{"compound": "bare Mo(110)", "system": "O atom (bonded to C, and to 2 Mo of the surface) of intact adsorbed MeCHO, coverage 0.89 per nm²", "method": "RPBE ΔSCF on r2SCAN+rVV10 geometries", "remark": "not checked against measurements", "core-level O 1s binding-energy shift (relative to O bonded to C in gaseous MeCHO, after adding the adsorbate-free surface's work function) [eV]": -2.73}
{"compound": "α-cristobalite SiO₂ (101) with a trimethylsiloxy grafting density of 2.4 nm⁻² and a surface OH density of 2.4 nm⁻²", "system": "O atom (in C5H8O2; bonded to H and C; donating an H bond to O) of reacted acetylacetone (enol) (turned into C6H11O2 (with CH3 from the slab, on Si)), coverage 0.61 per nm²", "method": "r2SCAN ΔSCF on r2SCAN+rVV10 geometries", "remark": "not checked against measurements; one of several forms of this termination; other products may be lower", "core-level O 1s binding-energy shift (relative to O bonded to H and C in gaseous Hacac) [eV]": -1.44, "initial-state part of the O 1s shift (relative to O bonded to H and C in gaseous Hacac) [eV]": -0.67, "final-state (screening) part of the O 1s shift (relative to O bonded to H and C in gaseous Hacac) [eV]": -0.77}
{"compound": "amorphous In-Ga-Zn oxide (In:Ga:Zn = 2:1:1)", "system": "O atom (of a hydroxyl; neighbours Zn at 2.01 Å (which has 4 O), In at 2.29 Å (6 O), In at 2.40 Å (5 O); H at 0.993 Å; 0.99 Å from the defect) at interstitial H (charge +1; as a hydroxyl; nearest metals Zn at 2.3 Å, Zn at 2.3 Å, In at 2.6 Å, Ga at 2.8 Å and In at 3.0 Å)", "method": "r2SCAN ΔSCF", "remark": "a learned potential made the glass; without the cell's charged background, about 0.2 eV higher per unit of positive charge", "core-electron binding energy shift ΔCEBE of O 1s from the O mean in the defect-free film [eV]": 1.75}
{"compound": "bare a-InGaZnO₄ surface", "system": "O atom (in CHO2; bonded to C, and to Zn of the surface) of reacted HCOOH (split into CHO2 (on In and Zn) and H (on O)), coverage 0.86 per nm²", "method": "r2SCAN ΔSCF on r2SCAN+rVV10 geometries", "remark": "not checked against measurements; one small patch, and a learned potential made the glass; other products may be lower", "O 1s XPS chemical shift referenced to the O atom bonded to C in the free HCOOH molecule [eV]": -0.61, "O 1s initial-state shift vs. C-bound O in HCOOH(g) [eV]": 1.42, "final-state effect on the O 1s core-electron binding energy shift from O bonded to C in gaseous HCOOH [eV]": -2.03}
{"compound": "all-amorphous ZrO₂-on-Al₂O₃ stack", "system": "O atom (bonded to 3 Al at 1.80 to 1.94 Å; 2.4 Å from the defect's centre; 2.7 Å into the amorphous Al2O3 from the interface) at an O vacancy (charge 0; 3.1 Å into the amorphous Al2O3 from the interface) in a stack", "method": "PBEsol ΔSCF on HSE06 geometries", "remark": "atoms' shifts narrowly missed their lab check; one small model of the interface; includes a wider rearrangement of the stack; includes this model's interface dipole", "E_B − ⟨E_B⟩ for O 1s (average taken inside the amorphous ZrO₂ without the defect) [eV]": 0.48, "initial-state part of ΔE_B(O 1s) w.r.t. the mean E_B of interior sites in amorphous ZrO₂ with the defect absent [eV]": -0.36, "screening contribution to the O 1s binding-energy shift with respect to the average inside the a-ZrO₂ without the defect [eV]": 0.84}
{"compound": "amorphous 4:2:3 indium-gallium-zinc oxide", "system": "O atom (neighbours In at 2.19 Å (which has 5 O), In at 2.20 Å (5 O), In at 2.27 Å (5 O), In at 2.35 Å (5 O); 2.73 Å from the defect) at an O vacancy holding one H (charge +1; as H on metal; the missing O was bonded to 1 In, 1 Ga and 1 Zn; nearest metals Ga at 2.0 Å, Zn at 2.0 Å, In at 2.2 Å, In at 3.2 Å and In at 3.3 Å)", "method": "LAK ΔSCF on r2SCAN geometries", "remark": "not checked against measurements; a learned potential made the glass; includes a lasting rearrangement of the glass; without the cell's charged background, about 0.2 eV higher per unit of positive charge", "core-electron binding energy shift ΔCEBE of O 1s from the O mean in the defect-free film [eV]": 0.30}
{"compound": "monoclinic ZrO₂", "system": "substitutional fluorine impurity at the oxygen site (F_O), charge +1, on the O site with 3 Zr at 2.05 to 2.16 Å, atom: O with 4 Zr at 2.12 to 2.30 Å, 4.3 Å from the defect", "method": "PBEsol ΔSCF on r2SCAN geometries", "remark": "such values missed their lab check", "O 1s XPS chemical shift vs. the equivalent site in the defect-free crystal [eV]": 0.39, "ΔE_B(O 1s) relative to the perfect-crystal O site average [eV]": 0.61}
{"compound": "amorphous Al₂O₃ sandwiched between two Ru(0001) electrodes", "system": "O atom (bonded to 2 Al at 1.74 to 1.79 Å and 1 Ru at 2.11 Å; 2.1 Å into the amorphous Al2O3 from the electrode's outer plane) in a stack", "method": "r2SCAN ΔSCF", "remark": "atoms' shifts narrowly missed their lab check; one small model of the interface; the stack has a lower, rebuilt form; the shift's zero is unsure by a few tenths of an eV", "O 1s binding energy shift relative to the average in amorphous Al₂O₃ at 3 to 5.5 Å from the metal [eV]": -0.89}
{"compound": "amorphous 1:3:2 indium-gallium-zinc oxide", "system": "O atom (of a hydroxyl; neighbours Ga at 1.89 Å (which has 4 O), Zn at 2.19 Å (5 O); H at 0.966 Å; 0.97 Å from the defect) at interstitial H (charge -1; as a hydroxyl; nearest metals Ga at 2.4 Å, Zn at 2.7 Å, Ga at 2.9 Å, In at 3.1 Å and In at 3.2 Å)", "method": "LAK ΔSCF on r2SCAN geometries", "remark": "a learned potential made the glass; metals trap two of the electrons, and in HSE06 such forms are almost never as stable as charge +1; includes a lasting rearrangement of the glass; without the cell's charged background, about 0.2 eV higher per unit of positive charge", "core-electron binding energy shift ΔCEBE of O 1s from the O mean in the defect-free film [eV]": 0.54}
{"compound": "amorphous oxide of In and Ga in the atomic ratio 1:1", "system": "O atom (neighbours Ga at 1.88 Å (which has 4 O), Ga at 1.93 Å (5 O), Ga at 1.98 Å (5 O)), defect-free, quenched sample 2", "method": "HSE06 ΔSCF on r2SCAN geometries", "remark": "not checked against measurements; a learned potential made the glass", "core-electron binding energy shift ΔCEBE of O 1s from the O mean in the defect-free film [eV]": 0.62}
{"compound": "amorphous 2:3:1 indium-gallium-zinc oxide", "system": "O atom (neighbours Zn at 1.97 Å (which has 4 O), In at 2.10 Å (5 O), In at 2.29 Å (7 O), In at 2.34 Å (6 O); 2.83 Å from the defect) at interstitial H (charge -1; as H on metal; nearest metals Ga at 1.6 Å, In at 2.2 Å, Ga at 3.0 Å, Zn at 3.0 Å and Ga at 3.3 Å)", "method": "HSE06 ΔSCF on r2SCAN geometries", "remark": "not checked against measurements; a learned potential made the glass; usually not the lowest form at this charge; includes a lasting rearrangement of the glass; without the cell's charged background, about 0.2 eV higher per unit of positive charge", "core-electron binding energy shift ΔCEBE of O 1s from the O mean in the defect-free film [eV]": -1.24}
{"compound": "Si(001)/SiO₂/Al₂O₃ stack", "system": "O atom (bonded to 3 Al at 1.79 to 1.95 Å; 4.5 Å into the amorphous Al2O3 from the SiO2/Al2O3 interface nearest the channel's lower face) in a stack", "method": "r2SCAN ΔSCF on HSE06 geometries", "remark": "atoms' shifts narrowly missed their lab check; one small model of the interface; includes this model's interface dipole", "O 1s core-level shift relative to the mean binding energy inside the amorphous SiO₂ on the channel's top face [eV]": -0.46}
{"compound": "amorphous HfO2 on amorphous Al2O3", "system": "O atom (bonded to 1 Al at 1.76 Å and 3 Hf at 1.98 to 2.77 Å; 2.2 Å from the defect's centre; 0.3 Å into the amorphous HfO2 from the interface) at an O vacancy (charge 0; 0.5 Å into the amorphous Al2O3 from the interface) in a stack", "method": "PBEsol ΔSCF on HSE06 geometries", "remark": "atoms' shifts narrowly missed their lab check; one small model of the interface", "defect-induced shift in the O 1s binding energy of the same atom [eV]": -0.02, "initial-state component of the O 1s CLS vs. the same atom in the defect-free cell [eV]": 0.01, "final-state (screening) contribution to the O 1s binding energy shift relative to the same atom in the defect-free structure [eV]": -0.03}
{"compound": "sinoite (Si₂N₂O)", "system": "vacancy–vacancy defect pair (V_O–V_O), charge -2, atom: O with 2 Si at 1.63 Å, 3.4 Å from the defect", "method": "r2SCAN ΔSCF", "remark": "such values missed their lab check", "E_B(O 1s) − E_B(O 1s, perfect crystal) [eV]": -1.28, "O 1s initial-state CLS vs. defect-free bulk [eV]": -1.20, "final-state term of the O 1s CLS (referenced to the defect-free bulk) [eV]": -0.08}
{"compound": "SiO2 on Si(110)", "system": "O atom (bonded to 2 Si at 1.63 to 1.64 Å with an angle of 144°; 3.3 Å from the defect's centre; 0.9 Å into the amorphous SiO2 from the interface) at a Si dangling bond (backed by three Si, a centre of the Pb family) (charge +1; 1.0 Å into the Si from the interface) in a stack", "method": "r2SCAN ΔSCF on HSE06 geometries", "remark": "atoms' shifts narrowly missed their lab check; one small model of the interface", "defect-induced shift in the O 1s binding energy of the same atom [eV]": 0.37}
{"compound": "all-amorphous Al₂O₃-on-InGaZn₄O₇ stack", "system": "O atom (bonded to 3 Al at 1.76 to 1.84 Å; 2.2 Å from the defect's centre; 3.6 Å into the amorphous Al2O3 from the interface) at an O vacancy (charge 0; 5.1 Å into the amorphous Al2O3 from the interface) in a stack", "method": "HSE06 ΔSCF", "remark": "atoms' shifts narrowly missed their lab check; one small model of the interface; includes this model's interface dipole", "E_B − ⟨E_B⟩ for O 1s (average taken inside the amorphous InGaZn₄O₇ without the defect) [eV]": 0.70}